Simulation summary

Crystal	Space group	System	Method	r²SCAN adsorption energy of H [eV]	ΔE_CO* (r2SCAN) [eV]	E_ads(H) − E_ads(CO) (r²SCAN) [eV]
ScAg₃Hg₂(0001) surface	P-62m	slab: large	r²SCAN	0.10	-0.96	1.06